Simulation summary

| Crystal | Space group | Case | Functional | avg. NN distance r_NN [Å] | out-of-plane distance between the outermost atoms [Å] | Lattice parameter a [Å] | Unit-cell parameter b [Å] |
|---|---|---|---|---|---|---|---|
| ZrSn₂S₅Se | Cm | two-dimensional structure, 1 layer | HSE06+D3 | 2.558 | 3.082 | 3.671 | 19.18 |